Calculated properties

Task: estimate the DFT-PBEsol result for monoclinic Hf<sub>2</sub>TiN<sub>3</sub>(100) (C2/m) (13.2 Å slab).
Answer: avg. NN distance r<sub>NN</sub> 2.142 Å, vertical distance between the film's topmost and bottommost nuclei 11.12 Å and separation of the closest pair of atoms 2.046 Å

Task: estimate the DFT-PBEsol result for rhombohedral BaTa<sub>3</sub>O<sub>6</sub> (R3m).
Answer: E<sub>form</sub> -2.27 eV per atom

Q: What does DFT-PBEsol give for a nanosheet of Sb<sub>3</sub>GaSeS<sub>3</sub>Te<sub>2</sub> (remark: doubtful)?
A: The E<sub>vac</sub> − E<sub>VBM</sub> is 4.90 eV.

Task: estimate the PET-OMat-S (machine-learned potential) result for a sheet of CeTe3 (Cmcm) (1 layer) (remark: doubtful: it includes the strain energy of another functional's geometry).
Answer: E<sub>form</sub> -0.98 eV per atom

Q: What does DFT-PBE give for orthorhombic Na<sub>2</sub>CdCl<sub>4</sub>(010) (Pbam) (17.7 Å slab)?
A: The electron affinity is 3.26 eV.

Q: What does RPBE give for tetragonal Ga<sub>3</sub>NAs<sub>2</sub>(100) (I-4m2) (5.7 Å slab)?
A: The work function Φ is 4.38 eV.

Q: What does DFT-PBE give for the (11-20) surface of HgZnS2 (P3m1) (5.9 Å film)?
A: The calculated smallest direct gap is 1.883 eV.

Task: estimate the DFT-PBE result for W4SeTe7 (Cm) (remark: doubtful: it includes the strain energy of another functional's geometry).
Answer: E<sub>form</sub> -0.03 eV per atom